DFT results

crystal	space group	method	bulk modulus B_0 [GPa]
ordered In0.5Ga0.5S	R3m	SevenNet-l3i5+D3(BJ) (machine-learned potential)	30